Calculated properties

amorphous HfO2 between Pt(111) electrodes, Pt atom (bonded to 1 O at 2.02 Å and 9 Pt at 2.62 to 3.04 Å; bonded to the added O; 2.3 Å into the electrode from the electrode's outer plane) at interstitial O (2.9 Å into the electrode from the electrode's outer plane) in a stack / r2SCAN ΔSCF (remark: atoms' shifts narrowly missed their lab check; one small model of the interface; the stack has a lower, rebuilt form; includes a wider rearrangement of the stack) / ΔEB(Pt 4f) relative to the same atom in the defect-free system: 0.51 eV